{"compound": "an isolated pair of neutral Pd and Sb atoms", "system": "lowest electronic state found, spin-unrestricted", "method": "scalar-relativistic r2SCAN", "⟨S²⟩(R = 2.4 Å)": 3.76}
{"compound": "gas-phase reaction YCp2(SMe) → YCp2 + SMe", "method": "CCSD(T)//PBE0-D3(BJ)", "remark": "not checked against measurements; the program warned about an electronic state", "bond-breaking enthalpy at 298 K [kJ/mol]": 385.0}